Simulation summary

According to r2SCAN+rVV10, LaI2 (R-3m) has a net magnetization of 0.00 μB/atom.

According to r²SCAN, Nb<sub>3</sub>Ni<sub>3</sub>SiB<sub>2</sub> (P-62m, No. 189) has a net magnetization of 0.00 μB/atom.